Compound & Symmetry & Case & Theory & Volume per atom [Å³/atom] \\
\hline
NbRuIr$_2$ & P4/mmm & - & r2SCAN & 15 \\
NaAlSiTe$_4$ & I$\bar{4}$ & - & r2SCAN & 35 \\
Mg$_2$ZrAg & I4/mmm & - & PET-OMat-S (machine-learned potential) & 21 \\
ordered In$_{0.25}$Al$_{0.5}$Ga$_{0.25}$Sb$_{0.75}$As$_{0.25}$ & Pm & +2% biaxial strain in the (001) plane & SG4 & 29 \\
Sn$_2$Ge$_5$Se$_7$ & R$\bar{3}$m & +3% biaxial strain in the (0001) plane & MACE-MPA-0 (machine-learned potential) & 25 \\
CoNiFeCu & Pmm2 & - & EAM (force field) & 11 \\
Sr$_6$SnSiNF & F$\bar{4}$3m & - & PET-MAD-S 1.6 (machine-learned potential) & 28 \\
UPdSb$_2$ & P4/nmm & +2% biaxial strain in the (001) plane & SevenNet-l3i5 (machine-learned potential) & 23 \\